1. TiPt₃Si₄ (Pm): PET-MAD-S 1.6 (machine-learned potential) lowest optical phonon at the zone centre (negative if imaginary) 54.51 cm⁻¹